First-principles data

SevenNet-l3i5 (machine-learned potential) run on Al2Zn2O5 (Ima2, orthorhombic) (remark: without LO-TO splitting) finished: highest-frequency Γ mode without LO–TO splitting = 783 cm^-1
DFT-PBEsol run on YTlTe2 (R3m, rhombohedral) (remark: without LO-TO splitting) finished: highest-frequency Γ mode without LO–TO splitting = 175 cm^-1
MACE-MPA-0 (machine-learned potential) run on TaNb4C2N3 (P-6m2, hexagonal) (remark: without LO-TO splitting) finished: highest-frequency Γ mode without LO–TO splitting = 573 cm^-1
PET-OMat-S+D3(BJ) (machine-learned potential) run on ordered Rb0.5K0.5SbS2 (C2, monoclinic), ε_biax = +1.6% in the (001) plane, all other strains zero (remark: without LO-TO splitting) finished: highest-frequency Γ mode without LO–TO splitting = 327 cm^-1